In experiments on LiFeO2 (tetragonal, I41/amd), the ordered moment is 4.5 μB (for Fe, 77 K). HSE06 gives lithium iron(III) oxide (Fd-3m) a largest site-resolved magnetic moment of 4.04 Bohr magnetons, a magnetic polarization J of 1.61 T and a ferromagnetic stabilization energy relative to the lowest competing magnetic order of 22 meV per magnetic atom.